DFT results

r2SCAN+rVV10 with HSE06 band edges predicts that cubic NaF(100) on top of monoclinic Y₂SiO₅(10-1) has a hole barrier from NaF into Y₂SiO₅ of -2.63 eV and an electron barrier from Y₂SiO₅ into NaF of -0.355 eV.
HSE06 + spin-orbit coupling gives In₀.₃₁₂₅Ga₀.₆₈₇₅As₀.₀₆₂₅Sb₀.₉₃₇₅/In₀.₅Al₀.₅As₀.₅₆₂₅Sb₀.₄₃₇₅, strained to GaSb (001) an electron barrier from In₀.₃₁₂₅Ga₀.₆₈₇₅As₀.₀₆₂₅Sb₀.₉₃₇₅ into In₀.₅Al₀.₅As₀.₅₆₂₅Sb₀.₄₃₇₅ of 0.102 eV, a hole barrier from In₀.₃₁₂₅Ga₀.₆₈₇₅As₀.₀₆₂₅Sb₀.₉₃₇₅ into In₀.₅Al₀.₅As₀.₅₆₂₅Sb₀.₄₃₇₅ of 0.577 eV, a calculated band gap E_g of In₀.₃₁₂₅Ga₀.₆₈₇₅As₀.₀₆₂₅Sb₀.₉₃₇₅ of 0.311 eV and a calculated band gap E_g of In₀.₅Al₀.₅As₀.₅₆₂₅Sb₀.₄₃₇₅ of 0.990 eV.
r²SCAN predicts that ZrTa₃Re₄ [Im-3m, No. 229] has a bulk modulus K of 272 GPa.
r2SCAN+rVV10 predicts that fcc Au(100)/orthorhombic PbZrO₃(001) has a shortest interatomic distance across the interface of 2.28 Å and an interface dipole potential step ΔV of 1.30 eV.